TiVMo2Se4Te4 in P3m1, m/n superlattice, m = 1, n = 1
functional: MVS
computed band gap: 0.0 eV

YAuO2 (yttrium gold oxide) in P63/mmc
functional: DFT-r2SCAN
volume: 17 Å³/atom

TiGeO4 in Cmmm, m/n superlattice, m = 1, n = 1
functional: DFT-HSE06
median energy of the optical transitions: 9.109 eV

ZrTiGe2 in Pmma
functional: LAK
remark: doubtful
volume: 18 Å³/atom

GaBiSe (gallium bismuth selenide) in C2/m
functional: r²SCAN+D3(BJ)
mean electron mass: 0.21 m_e

ordered Mo0.75W0.25SSe in Pm
functional: rev-vdW-DF2
energy of formation: -0.8 eV/atom

TiTaCN in C2/m
functional: DFT-HSE06
computed band gap: 0.0 eV

Ba-Pt-Cu compound Ba2PtCu in R3m
functional: DFT-r2SCAN
lattice constant a: 4.497 Å
lattice constant c: 25.34 Å
density: 5.986 g/cm³
mean distance to the nearest neighbour: 2.940 Å
mean distance from Cu to its 3 nearest neighbours: 2.596 Å

ordered Zn0.5Cd0.5S0.5Se0.25Te0.25 in C2, m/n superlattice, m = 1, n = 1
functional: DD-RSH-CAM
median energy of the optical transitions: 6.409 eV

ordered Hf0.5Zr0.5RuN2 in P2/m
functional: DFT-PBEsol
energy of formation: -0.9 eV/atom

W-Ni compound WNi2 in Cmcm
functional: DFT-r2SCAN
density: 13.72 g/cm³
mean distance to the nearest neighbour: 2.523 Å
lattice constant a: 2.600 Å
lattice constant b: 13.45 Å
lattice constant c: 4.172 Å
mean distance from Ni to its 12 nearest neighbours: 2.581 Å

Pt3PdCoNiSi3Ge3 in P1, 2 + 2 superlattice
functional: DFT-HSE06
volume: 14 Å³/atom